crystal	symmetry	system	theory	result
GdGe₁₇Si₆O₄₇F	P1, triclinic	-	DFT-r2SCAN	V/N 13.6 Å³ per atom
Li₆MgTe₄	R3̄m, rhombohedral	-	DFT-HSE06	computed minimum direct energy gap 3.39 eV
Y2ThGe2Te	Pmmn	(001) surface	DFT-r2SCAN	work function Φ 3.21 eV
Fe4CoSb4	I4/m	-	DFT-r2SCAN	V/N 18.9 Å³ per atom